First-principles data

monoclinic C2H10GaN (#15)
functional: r2SCAN+rVV10
formation energy: -0.12 eV atom⁻¹